Simulation summary

At the r2SCAN+U, with Eu³⁺ and U = 5 eV level, Eu(OH)3 (space group P63/m) (U: 5, valence: 3) shows an energy position of the topmost occupied 4f state from r²SCAN+U of -3.6 eV and a lowest empty 4f level in r2SCAN+U of 2.2 eV.
According to r2SCAN+U, with Yb²⁺ and U = 5 eV, cubic perovskite CsYbF3 (U: 5, valence: 2) has an energy position of the topmost occupied 4f state from r²SCAN+U of 5.9 eV.
At the r2SCAN+U, with Tm³⁺ and U = 5 eV level, TmAgF4 (space group Pmn2_1) (U: 5, valence: 3) shows an energy position of the topmost occupied 4f state from r²SCAN+U of -3.0 eV and a lowest empty 4f level in r2SCAN+U of 3.1 eV.
According to r2SCAN+U, with Sm³⁺ and U = 5 eV, SmMo2Al4 (space group I4/mmm) (U: 5, valence: 3) has an energy position of the topmost occupied 4f state from r²SCAN+U of -5.6 eV and a lowest empty 4f level in r2SCAN+U of 0.5 eV.
According to r2SCAN+U, with Sm³⁺ and U = 8 eV, SmMgSn2 (space group P4/mmm) (U: 8, valence: 3) has an energy position of the topmost occupied 4f state from r²SCAN+U of -8.2 eV and a lowest empty 4f level in r2SCAN+U of 1.0 eV.
At the r2SCAN+U, with Eu³⁺ and U = 5 eV level, EuAl(BO3)2 (space group R-3) (U: 5, valence: 3) shows an energy position of the topmost occupied 4f state from r²SCAN+U of -3.9 eV and a lowest empty 4f level in r2SCAN+U of 1.9 eV.
At the r2SCAN+U, with Eu³⁺ and U = 5 eV level, EuTiTaO6 (space group P312) (U: 5, valence: 3) shows an energy position of the topmost occupied 4f state from r²SCAN+U of -3.7 eV and a lowest empty 4f level in r2SCAN+U of 2.1 eV.
At the r2SCAN+U, with Eu³⁺ and U = 5 eV level, Na2EuScO4 (space group Cm) (U: 5, valence: 3) shows an energy position of the topmost occupied 4f state from r²SCAN+U of -3.3 eV and a lowest empty 4f level in r2SCAN+U of 2.6 eV.
According to r2SCAN+U, with Yb³⁺ and U = 5 eV, YbAs2O4Cl (space group Pnc2) (U: 5, valence: 3) has an energy position of the topmost occupied 4f state from r²SCAN+U of -4.5 eV and a lowest empty 4f level in r2SCAN+U of 1.6 eV.
At the r2SCAN+U, with Eu²⁺ and U = 5 eV level, KEu2TaO5 (space group Immm) (U: 5, valence: 2) shows an energy position of the topmost occupied 4f state from r²SCAN+U of 2.0 eV and a lowest empty 4f level in r2SCAN+U of 12.7 eV.
At the r2SCAN+U, with Eu³⁺ and U = 5 eV level, NaEuHf2O6 (space group Cmmm) (U: 5, valence: 3) shows an energy position of the topmost occupied 4f state from r²SCAN+U of -5.2 eV and a lowest empty 4f level in r2SCAN+U of 0.2 eV.
At the r2SCAN+U, with Eu²⁺ and U = 5 eV level, EuMg2Bi2 (space group P-3m1) (U: 5, valence: 2) shows an energy position of the topmost occupied 4f state from r²SCAN+U of -1.9 eV and a lowest empty 4f level in r2SCAN+U of 8.5 eV.
According to r2SCAN+U, with Nd³⁺ and U = 5 eV, CsNdRu4As4 (space group P4/mmm) (U: 5, valence: 3) has an energy position of the topmost occupied 4f state from r²SCAN+U of -6.3 eV and a lowest empty 4f level in r2SCAN+U of 1.0 eV.
At the r2SCAN+U, with Eu³⁺ and U = 5 eV level, EuHO (space group P4/nmm) (U: 5, valence: 3) shows an energy position of the topmost occupied 4f state from r²SCAN+U of -5.2 eV and a lowest empty 4f level in r2SCAN+U of 0.7 eV.